Fe in I4/mmm, substitutional Ni impurity, 3.12% Ni-doped, under +3% (001) epitaxial strain by PBE -> DOS near EF (about ±0.4 eV) 0.962 states/eV per atom, spin polarization around the Fermi energy 7.77 %, total spin moment per cell 73.26 Bohr magnetons, highest spin moment of any atom 2.416 Bohr magnetons
HfRu in Cmmm, neutral H in an interstitial position, -2% biaxial strain in the (110) plane, 32-atom supercell by PBEsol -> DOS near EF (about ±0.4 eV) 0.300 states/eV per atom
AgTa2Sb3 in P-4m2 by r2SCAN -> DOS near EF (about ±0.4 eV) 0.472 states/eV per atom
AgCuAu3Sn3 in Pm, Cd dopant on an Au site (site 3 of 3), Cd doping level: 16.7% by vdW-DF-cx -> DOS near EF (about ±0.4 eV) 0.400 states/eV per atom
NiCuAl2 in P4/mmm, neutral antisite Cu on the Ni sublattice, simulation box of 32 atoms by PBE -> DOS near EF (about ±0.4 eV) 0.230 states/eV per atom
RhCoAl2 in P4/mmm, Pd dopant on a Rh site, Pd doping level: 12.5% by r2SCAN -> DOS near EF (about ±0.4 eV) 0.273 states/eV per atom, spin polarization around the Fermi energy 42.87 %, total spin moment per cell 3.586 Bohr magnetons, highest spin moment of any atom 0.794 Bohr magnetons
Au2CuSn3 in P-31m, Ga dopant on an Au site (site 1 of 3), Ga doping level: 12.5% by PBE -> DOS near EF (about ±0.4 eV) 0.389 states/eV per atom
ZrTiSi4 in F222 by PBE -> DOS near EF (about ±0.4 eV) 0.350 states/eV per atom
BaReO3 in Pm-3m, Bi dopant on a Re site, Bi doping level: 25% by PBE (remark: doubtful) -> DOS near EF (about ±0.4 eV) 0.484 states/eV per atom
SnGeTe3Se, sheet by PBEsol -> DOS near EF (about ±0.4 eV) 0.580 states/eV per atom
TaS2, neutral Ta-site vacancy in a sheet, simulation box of 36 atoms by PBEsol (remark: doubtful) -> DOS near EF (about ±0.4 eV) 0.595 states/eV per atom
rutile RhO2, neutral H in an interstitial position, simulation box of 24 atoms by PBEsol -> DOS near EF (about ±0.4 eV) 0.532 states/eV per atom
PtHg2 in P4/mmm, Ni substituting for Pt, 1 in 8 by r2SCAN (remark: doubtful) -> DOS near EF (about ±0.4 eV) 0.301 states/eV per atom
NiAg2Al3 in P4/mmm, neutral Ag-on-Ni antisite, 24-atom cell by LAK -> DOS near EF (about ±0.4 eV) 0.262 states/eV per atom
VMoS2Te2 in P-6m2, As dopant on a S site, As doping level: 25% by PBE+D3(BJ) (remark: doubtful) -> DOS near EF (about ±0.4 eV) 0.606 states/eV per atom, spin polarization around the Fermi energy -0.91 %, total spin moment per cell 0.570 Bohr magnetons
BiTaS4 in Cm by PBE+D3(BJ) (remark: doubtful) -> DOS near EF (about ±0.4 eV) 0.259 states/eV per atom
HfZr2N3 in I4/mmm, neutral N-site vacancy (next to 1 Hf and 5 Zr), simulation box of 30 atoms by r2SCAN -> DOS near EF (about ±0.4 eV) 0.318 states/eV per atom
Pt8GeSi3 in C2/m by r2SCAN -> DOS near EF (about ±0.4 eV) 0.256 states/eV per atom
dhcp Ag, substitutional Pt impurity (site 2 of 2), sublattice concentration 1/36 by AM05 (remark: doubtful) -> DOS near EF (about ±0.4 eV) 0.289 states/eV per atom
Y2AlSi2 in Immm by r2SCAN -> DOS near EF (about ±0.4 eV) 0.403 states/eV per atom
YNi3Rh2 in P6/mmm by PBE -> DOS near EF (about ±0.4 eV) 1.392 states/eV per atom, spin polarization around the Fermi energy -23.61 %, highest spin moment of any atom 0.378 Bohr magnetons
ThRhAl in P-62m by PBEsol -> DOS near EF (about ±0.4 eV) 0.656 states/eV per atom
CSi7 in Amm2 by LDA -> DOS near EF (about ±0.4 eV) 0.106 states/eV per atom
Laves phase CsBi2, Sb dopant on a Bi site, sublattice concentration 1/16 by PBE (remark: doubtful) -> DOS near EF (about ±0.4 eV) 0.377 states/eV per atom
NbAsP in Cm by PBEsol -> DOS near EF (about ±0.4 eV) 0.153 states/eV per atom
Ge2Si3C3Sn2 in Cm by PBEsol -> DOS near EF (about ±0.4 eV) 0.099 states/eV per atom
Ag4In7Bi in Amm2, Cd substituting for In (site 2 of 5), 14.3% Cd by PW91 (remark: doubtful) -> DOS near EF (about ±0.4 eV) 0.374 states/eV per atom
Ti3MoSi8 in C2, Hf dopant on a Ti site (site 2 of 2), sublattice concentration 1/15 by AM05 -> DOS near EF (about ±0.4 eV) 0.414 states/eV per atom
TaWCo6 in P-6m2, Ni dopant on a Co site (site 2 of 2), 8.33% Ni-doped, under +0.75% (0001) epitaxial strain by PBE -> DOS near EF (about ±0.4 eV) 0.867 states/eV per atom
marcasite FeTe2 in Pnnm, Co substituting for Fe, 12.5% Co by PBEsol -> DOS near EF (about ±0.4 eV) 0.458 states/eV per atom
MoVS2Se2 in P3m1, Sb dopant on a Se site (next to 3 Mo), sublattice concentration 1/8 by PBE+D3(BJ) -> DOS near EF (about ±0.4 eV) 0.472 states/eV per atom, spin polarization around the Fermi energy -17.42 %, total spin moment per cell 2.897 Bohr magnetons, highest spin moment of any atom 0.716 Bohr magnetons
Hf2Zr2CN2 in R3m, neutral Hf vacancy (6-fold site), 28-atom cell by rSCAN -> DOS near EF (about ±0.4 eV) 0.438 states/eV per atom